First-principles data

crystal & case & functional & remark & lowest segregation energy, referenced to an interstitial site in bulk Si (negative values favour segregation) [eV] \\
\hline
interstitial Cu at the Σ5 (001) twist grain boundary in diamond-cubic Si & charge 0, one solute atom per 1.48 nm² & PBEsol & not checked against measurements & -0.49 \\